Computed values

According to r2SCAN, the (100) tetragonal LiTiO₂ surface (I4₁/amd) (10.2 Å film) has a density of states within about 0.2 eV of the Fermi level of 0.350 states/eV per atom.

At the PBE level, orthorhombic CoNi₃B₂ (Fmm2) shows a density of states within about 0.2 eV of the Fermi level of 0.726 states/eV per atom, a spin polarisation near the Fermi level of -15.76 % and a largest spin moment on one atom of 0.702 μB.

According to r2SCAN+rVV10, a sheet of WMoVS6 (Cm) (2 layers) has a density of states within about 0.2 eV of the Fermi level of 0.372 states/eV per atom.

According to PBE+D2, cubic CoFe (Pm-3m) has a density of states within about 0.2 eV of the Fermi level of 0.682 states/eV per atom, a mean Fermi velocity of 3.536 10⁵ m/s, a spin polarisation near the Fermi level of -60.20 % and a largest spin moment on one atom of 2.761 μB. As measured, CoFe (Pm-3m) has an ordered moment of 3.05 μB (ordered CsCl type, for Fe, approximate).

At the PBEsol level, the (110) Heusler MnNi₂Sb surface (Fm-3m) (8.4 Å film) shows a density of states within about 0.2 eV of the Fermi level of 0.636 states/eV per atom, a spin polarisation near the Fermi level of -7.42 % and a largest spin moment on one atom of 3.739 μB.

According to PBEsol, rhombohedral Hf₂ZrCN (R3m) has a density of states within about 0.2 eV of the Fermi level of 0.718 states/eV per atom, an elastic constant C11 of 316.4 GPa, an elastic constant C12 of 111.3 GPa, an elastic constant C13 of 97.55 GPa, an elastic constant C33 of 335.9 GPa and an elastic constant C44 of -149.3 GPa.

According to LDA, a sheet of ZrTi2SnTe8 (P2/m) (2 layers) has a density of states within about 0.2 eV of the Fermi level of 0.449 states/eV per atom.

According to AM05, the (100) monoclinic Ti₂CSi surface (P2₁/m) (4.7 Å film) has a density of states within about 0.2 eV of the Fermi level of 0.527 states/eV per atom.

According to PW91, the (110) tetragonal Hf₂ZrTi₂N₅ surface (I4/mmm) (4.4 Å film) has a density of states within about 0.2 eV of the Fermi level of 0.485 states/eV per atom.

At the r2SCAN level, a (100) film of Pt3Au2Cu (about 9 Å thick (on the ordered crystal's own axes), with In for the outermost Au) (remark: doubtful) shows a density of states within about 0.2 eV of the Fermi level of 0.520 states/eV per atom.

At the PBE+SOC level, the (110) tetragonal TaNbC₂ surface (P4/mmm) (4.5 Å film) shows a density of states within about 0.2 eV of the Fermi level of 0.406 states/eV per atom.

At the PBE level, PtNiCuAl2 (P3m1) shows a density of states within about 0.2 eV of the Fermi level of 0.438 states/eV per atom.